Task: estimate the vdW-DF-cx result for a sheet of ordered W₀.₂₅Mo₀.₇₅Se₀.₂₅Te₁.₇₅ (space group Pm) (layer number N = 1).
Answer: density of states within about 0.2 eV of the Fermi level 0.282 states/eV per atom

Task: estimate the PBE result for a (001) film of CrB (about 7 Å thick, with V for the outermost Cr).
Answer: density of states within about 0.2 eV of the Fermi level 0.800 states/eV per atom

Task: estimate the LDA result for a (101) film of CuO (approximately 8 Å thick, with S on the outermost O sites).
Answer: density of states within about 0.2 eV of the Fermi level 0.541 states/eV per atom and largest spin moment on one atom 0.000 μB

Task: estimate the rev-vdW-DF2 result for a (001) film of NiGe (approximately 9 Å thick, with Si on the outermost Ge sites) (remark: doubtful).
Answer: density of states within about 0.2 eV of the Fermi level 0.514 states/eV per atom

Q: What does PBE give for anti-CdI2-type Ti₂O(112̄0) surface (4.5-Å-thick slab)?
A: The density of states within about 0.2 eV of the Fermi level is 1.060 states/eV per atom.

Task: estimate the LDA result for VMoN₂(112̄0) surface (space group P6̄m2) (8.5-Å-thick slab).
Answer: density of states within about 0.2 eV of the Fermi level 0.583 states/eV per atom

Q: What does PBEsol give for a (110) film of RhPd (~8 Å thick ({100} of the parent cubic lattice))?
A: The density of states within about 0.2 eV of the Fermi level is 1.769 states/eV per atom.

Q: What does WC give for TiAu₄ (space group I4/m) (remark: doubtful)?
A: The density of states within about 0.2 eV of the Fermi level is 0.477 states/eV per atom.

Task: estimate the PBEsol result for the (010) surface of Ta3CN2 (space group Amm2) (4.6 Å film).
Answer: density of states within about 0.2 eV of the Fermi level 1.045 states/eV per atom

Q: What does PBE give for the (010) surface of CoNiCu (space group Imm2) (5.4 Å film) (remark: doubtful)?
A: The density of states within about 0.2 eV of the Fermi level is 1.312 states/eV per atom.

Q: What does r2SCAN give for SnSi2 (space group I41/amd)?
A: The density of states within about 0.2 eV of the Fermi level is 0.296 states/eV per atom.

Q: What does PBEsol give for Ti₂N(112̄0) surface (space group R3̄m) (6.0-Å-thick slab)?
A: The density of states within about 0.2 eV of the Fermi level is 1.046 states/eV per atom.

Task: estimate the LDA+SOC result for CuAu-type NaBi(1 0 1) surface (11.3-Å-thick slab) (remark: doubtful).
Answer: density of states within about 0.2 eV of the Fermi level 0.385 states/eV per atom

Task: estimate the LDA result for PdGa₂Al₂Ge (space group R3m).
Answer: density of states within about 0.2 eV of the Fermi level 0.305 states/eV per atom

Q: What does PBE give for SnGe₄C(112̄0) surface (space group P3m1) (7.7-Å-thick slab)?
A: The density of states within about 0.2 eV of the Fermi level is 0.325 states/eV per atom.

Task: estimate the r2SCAN result for a (110) film of TaNi₂ (approximately 11 Å thick, with Al on the outermost Ni sites).
Answer: density of states within about 0.2 eV of the Fermi level 0.678 states/eV per atom

Q: What does PW91 give for Si₅C(112̄0) surface (space group P3m1) (7.2-Å-thick slab)?
A: The density of states within about 0.2 eV of the Fermi level is 0.195 states/eV per atom.

Task: estimate the PBE result for the (010) surface of RhPtO4 (space group Cmmm) (9.7 Å film).
Answer: density of states within about 0.2 eV of the Fermi level 0.622 states/eV per atom

Task: estimate the PBE result for Li₂ZnGe (space group F4̄3m) (remark: doubtful).
Answer: density of states within about 0.2 eV of the Fermi level 0.031 states/eV per atom

Task: estimate the PBE result for SrMg(1 1 0) surface (space group Pm3̄m) (8.9-Å-thick slab).
Answer: density of states within about 0.2 eV of the Fermi level 1.187 states/eV per atom

Task: estimate the PBEsol result for the (110) surface of V2MoRu (space group Fm-3m) (4.2 Å film).
Answer: density of states within about 0.2 eV of the Fermi level 1.051 states/eV per atom

Task: estimate the PBEsol result for Fe₂RhCo(1 1 0) surface (space group Fm3̄m) (6.1-Å-thick slab).
Answer: density of states within about 0.2 eV of the Fermi level 0.777 states/eV per atom, spin polarisation near the Fermi level -56.79 % and largest spin moment on one atom 2.996 μB

Q: What does rev-vdW-DF2 give for orthorhombic MoGe₂(0 0 1) surface (17.1-Å-thick slab)?
A: The density of states within about 0.2 eV of the Fermi level is 0.310 states/eV per atom.

Task: estimate the PBE result for MnP-type PdSi(0 0 1) surface (space group Pnma) (9.2-Å-thick slab).
Answer: density of states within about 0.2 eV of the Fermi level 0.445 states/eV per atom